{"formula": "freestanding (101)-oriented rutile SnO₂ (P42/mnm) film 6 cation layers thick", "case": "with 1 × (O added as a peroxide) on each face per 27 Å² cell", "xc": "r²SCAN+rVV10", "remark": "the same calculation in HSE06 missed its lab check; the k-mesh can miss a band edge", "ionisation potential from the bulk valence band maximum averaged over the two faces [eV]": 8.65}
{"formula": "gaseous Hf(EtCp)⁻", "case": "anion of: (ethylcyclopentadienyl)hafnium", "xc": "ωB97M-V//ωB97X-D3(BJ)", "remark": "a ground state's spin is unsure", "multiplicity of the most stable spin state": 3}
{"formula": "electron-attachment-induced cleavage of vapor-phase CrBr₃ into neutral CrBr₂ and the atomic bromine anion", "xc": "PBE0-D3(BJ)//ωB97X-D3(BJ)", "remark": "not checked against measurements", "thermodynamic threshold (T = 0 K) [eV]": -0.95}
{"formula": "clean molybdenum (110) surface", "case": "pivalic acid adsorbed, 1.12 nm² cell", "xc": "r²SCAN+rVV10", "Δμ per cell on adsorption (positive for positive end outward) [e Å]": 0.49, "work-function shift on adsorption [eV]": -0.81, "zero-point vibrational energy correction to E_ads [eV]": -0.05, "harmonic ΔS of adsorption at 250 °C and 1 bar [J/(mol K)]": -201}